Compound  System  Functional  Remark  Result
amorphous InGaZnO4 with a low mass density of 5.53 g cm⁻³  O atom (bonded to 2 Ga and 1 Zn; to 3 Ga and 1 Zn without the defect; 3.39 Å from the defect) at an O vacancy (charge +2; the missing O was bonded to 2 Ga and 1 Zn; nearest metals Ga at 1.8 Å, Zn at 2.0 Å, Ga at 2.1 Å, Ga at 3.3 Å and Ga at 3.7 Å)  HSE06 on r2SCAN geometries  such values missed their lab check; a learned potential made the glass  quadrupole coupling C_Q of ¹⁷O 5.40 MHz
hydroxylated α-quartz SiO2(0001) (9.7 geminal silanols per nm²) with 0.7 OH per nm² exchanged for F  reaction OH(surface) + HF(g) → F(surface) + H2O(g), 1.44 nm² slab cell  HSE06//r2SCAN+rVV10  not checked against measurements  mean reaction energy (from zero up to this coverage) -0.13 eV